Calculated properties

transition-state theory on optB88-vdW//r2SCAN+rVV10 gives (1-ethyl-1,4-cyclohexadiene)(ethylbenzene)ruthenium adsorbed on a full inhibitor layer of acetylacetone (enol) (bound by Hacac + NH2* → C5H7O2* + NH3; 3.4 per nm²) on a-Si3N4 surface bearing 4.3 NH2 groups and 4.3 NH groups per nm² (A = 1.16 nm², P = 10 Pa) (remark: not checked against measurements; crowded by its periodic images; one patch of a glass that a learned potential made; the slab has a lower form; with estimated vibrations) a log10 of the equilibrium fractional coverage by the intact molecule at 250 °C, ignoring reactions of -4.4.
r2SCAN+rVV10 predicts that wurtzite AlN alloyed with Sr and Sn at 4.17% and 4.17% of the cation sites, respectively (zero stress, one Al44Sr2Sn2N48 special quasirandom structure (SQS)) has a c-axis longitudinal speed of sound under open-circuit conditions of 10.13 km s⁻¹.
r2SCAN+rVV10 predicts that the reaction PCl3 → PCl2* + Cl* (opening one of the surface's Si-O bonds) on dehydrated amorphous SiO2 with 1.4 free OH groups per nm² and strained, exposed Si atoms (simulation cell cross-section 1.45 nm²) (remark: not checked against measurements; one patch of a glass that a learned potential made; the slab has a lower form) has a reaction energy from the separated reactants to the adsorbed products of -1.72 eV.
rev-vdW-DF2 predicts that the reaction Al(acac)(CH3)2* → Al(CH3)2* + acac* on Ru(0001) (acac: acetylacetonate) (remark: this method missed its lab check; only an estimate, as no saddle converged; further bonds break past the saddle) has a transition-state energy relative to the gas-phase reactant of -1.21 eV.
r2SCAN-D4//ωB97X-D3(BJ) predicts that gaseous Mn(OH)(CO)3 (name: tricarbonyl(hydroxo)manganese) (remark: not checked against measurements; the double hybrid and the other functionals disagree) has an ionisation energy (vertical) of 8.95 eV, a vertical electron affinity of 1.09 eV, an adiabatic electron affinity Eea of 1.73 eV and a VDE (anion) of 2.18 eV.
rev-vdW-DF2 predicts that the reaction CH3C(O)NCH2* → CH3C(O)NCH* + H* on Rh(111) (remark: this method missed its lab check) has an ETS − EIS, with the adsorbed reactant as initial state of 0.73 eV and a transition-state energy relative to the gas-phase reactant of -1.74 eV.
LAK on r2SCAN geometries gives a Zn atom (bonded to 4 O at 1.87 to 2.05 Å) in amorphous indium zinc oxide with an atomic In:Zn ratio of 1:3 (pristine, quenched model 3) (remark: such values missed their lab check; a learned potential made the glass) a ⁶⁷Zn NMR quadrupolar coupling parameter C_Q of -27.4 MHz.
r2SCAN + transition-state theory with a kT/h prefactor gives a regular Si-Si bond near the SiO2/Si(001) interface (model 3) (1.6 Å into the Si from interface 1, total charge 0, reaction: Si-Si + H2O → Si-OH + H-Si) (remark: one path at one site in one model; may include a change elsewhere in the stack; not checked against measurements) an order of magnitude, log10(k/s⁻¹), of the forward rate with zero-point vibrational energy correction at 125 °C of -22.0, an order of magnitude, log10(k/s⁻¹), of the forward rate with zero-point vibrational energy correction at 400 °C of -7.5, a log10 of the reverse-reaction rate per second with zero-point vibrational energy correction, 125 °C of -27.2 and a log10 of the reverse-reaction rate per second with zero-point vibrational energy correction, 400 °C of -10.6.
PBE0-D3(BJ)/SMD//B3LYP-D4 with 12 explicit outer waters predicts that the ligand substitution reaction [Fe(NH2OH)(H2O)5]³⁺ + NH2OH → [Fe(NH2OH)2(H2O)4]³⁺ + H2O in water (ligand, in any protonation state: hydroxylamine) (remark: the same calculation in ωB97M-V/SMD missed its lab check; the method's mean absolute error on like measurements is 2.2 log units) has a log10 of the association constant at 25 °C of 2.6.
r2SCAN-D4/SMD//B3LYP-D4 predicts that the aqueous oxidation of the Ge-Si bond of Ge(SiH3)F2-SiH3 (a cluster model of SiGe) by peracetic acid (3 further explicit waters, etchant at 1 mol/L, multistep oxidation) (remark: this method missed its lab check; the change with temperature is unreliable; ωB97M-V's barriers for Ge and SiGe are far above those from measured etch rates) has a log10(k_Eyring/s⁻¹) per bond at 80 °C with 1 mol/L etchant of 2.4.
optB88-vdW//rev-vdW-DF2 predicts that the dissociation of adsorbed CH2N into adsorbed HCN and H on the Co/Si-terminated CoSi(100) surface (remark: not checked against measurements) has an energy change of the surface reaction, each species adsorbed on its own of 0.56 eV.
DFT (r2SCAN) gives a missing O atom near the SiO2-on-Si3N4 interface (interface 2, depth 5.2 Å into a-SiO2, 2 silicon neighbors) (remark: one site in one model; one charge is only metastable; not converged with the cell's size; the same calculation in HSE06 missed its lab check) a thermodynamic transition level ε(+2/0) relative to the valence band maximum of amorphous Si3N4 of -0.14 eV.